Simulation summary

dried amorphous SiO2, with strained, exposed Si and 1.4 free OH per nm², reaction O-H* + WF6 → O-WF5* + HF (first ligand exchange), 1.45 nm² cell | r2SCAN+rVV10 (remark: this method missed its lab check on barriers; may bind too strongly, as part of the slab is held; one patch of a glass that a learned potential made) | E(TS) − E(adsorbed reactants): 0.76 eV | overall kinetic barrier (largest E$_{later}$ − E$_{earlier}$ over all pairs of states, counting desorption): 0.76 eV